Simulation summary

Crystal  Space group  System  Theory  Remark  Result
Al4P2AsSb  Amm2  Se substituting for As, 1 in 6  MACE-MPA-0 (machine-learned potential)  -  substitution energy -0.15 eV
CuPtSb  Cmce, orthorhombic  -  DFT (r2SCAN)  -  volume 17.6 Å³/atom
ScBi2SbSe6  -  P incorporated on the Se sublattice (site 2 of 6) in a sheet, site fraction 1/24  hybrid DFT (HSE06)  -  calculated widest gap near the Fermi level 1.210 eV; calculated gap between filled and empty levels 0.000 eV
LaAu5  P6/mmm  Zn substituting for Au (6-fold site), 10% Zn  MN15-L  -  density of states within about 0.4 eV of the Fermi level 0.566 states/eV per atom
CsKPdH4(1 0 0) surface  I-4m2, tetragonal  film thickness 9.1 Å  r2SCAN+D3(BJ)-ATM  -  ionization energy 4.50 eV
Ga3PAsSb  Cm, monoclinic  -  hybrid DFT (HSE06)  -  energy of formation -0.35 eV/atom
InCdBr3  Pnma, orthorhombic  -  N12  -  calculated band gap 2.09 eV
ScOCl  Pmmn  -  r2SCAN+D3(BJ)  -  volume 18.4 Å³/atom
LaYRh2Ge4  C2/m, monoclinic  Sn incorporated on the Ge sublattice (site 2 of 3), site fraction 1/16  r2SCAN+SOC  doubtful: it includes the strain energy of another functional's geometry  substitution energy 0.45 eV
K2Li2PbO4  C2/m, monoclinic  -  DFT (PBEsol)  doubtful  calculated widest gap near the Fermi level 1.716 eV
CoPdAu2Ni3  Imm2, orthorhombic  -  HISS  doubtful: the cells may be in different spin or electronic states, so their differences needn't come from the stated change  density of states within about 0.4 eV of the Fermi level 0.250 states/eV per atom; spin polarisation near the Fermi level -17.41 %
Ba3Ga4Si2  C2/m  -  DFT-LDA  -  density of states within about 0.4 eV of the Fermi level 0.508 states/eV per atom
KCuH2  I-42d, tetragonal  neutral H-site vacancy, 32-site supercell  AM05  -  net spin moment of the cell 0.926 μB; largest spin moment on one atom 0.179 μB
Ta5Mo4Fe  P4/mmm, tetragonal  neutral Ta on the Fe site, 40-site supercell  DFT (r2SCAN)  doubtful  net spin moment of the cell 1.856 μB
Hf3Zr4CN6  P1  neutral Hf vacancy (site 1 of 3), 28-atom cell  hybrid DFT (HSE06)  -  density of states within about 0.4 eV of the Fermi level 0.207 states/eV per atom
epsilon-InSe  P-6m2  Bi substituting for Se (site 1 of 2), 1 in 16  r2SCAN+D4  doubtful: it includes the strain energy of another functional's geometry  substitution energy 2.26 eV